First-principles data

* the gas-phase dissociation CuCp → Cu + Cp: CCSD(T)//ωB97X-D3(BJ) (remark: not checked against measurements) bond dissociation energy at 0 K 2.63 eV
* polar Pca2₁ phase of ZrO₂ with 18.8 cat.% Sb and compensating vacancies on 4.69% of O sites, stress-free, one quasi-random Zr26Sb6O61 cell: DFT-LDA (remark: not checked against measurements) lattice constant a 5.281 Å, lattice constant b 5.056 Å, lattice constant c 5.086 Å